Computed values

Q: What does r2SCAN+rVV10 give for a free-standing (001) slab of polar orthorhombic (Pca21) HfO2 with 2 cation layers ([001] polar axis, F⁻ ions added on the positive face and oxygen replaced with fluorine on the negative, 1 per face per 26 Å², face polarity from the unrelaxed cut) (remark: not checked against measurements; the film left that phase as it relaxed, and what it became depends on the search)?
A: The ⟨q_Bader⟩ of cations in cation layer 1 (numbered from the surface that P points to) is 2.59 e and the ⟨q_Bader⟩ of cations in cation layer 2 (numbered from the surface that P points to) is 2.62 e.